DFT results

crystal; space group; method; electronic density of states near the Fermi level (within about 0.2 eV) [states/eV per atom]
tetragonal SrAg2As2; #129; MS2; 0.296
orthorhombic PtNiSi2; #31; WC; 0.289